Computed values

hydroxylated monoclinic HfO2(001), with 7.6 bridging OH per nm², then modified (OH replaced by Br: 0.9 per nm²), recoil ejection of HfBr from the surface, HfBr given 17.0 eV along the outward surface normal as one unit, bound by 6 Hf-O bonds, Hf 2.44 Å beneath the top atom, 1.06 nm² cell, T = 0 K, one MD run, leaving fragment counted as the kicked atoms and any ligands that stayed on them, without those that detached by r2SCAN molecular dynamics (remark: may be off, as the trajectory didn't conserve energy well) -> fragment rise at 14.8 fs 0.52 Å, fragment rise at 31.3 fs 1.04 Å, fragment rise at 47.8 fs 1.53 Å, fragment rise at 65.8 fs 2.00 Å, fragment rise at 88.3 fs 2.52 Å, fragment rise at 115.3 fs 3.01 Å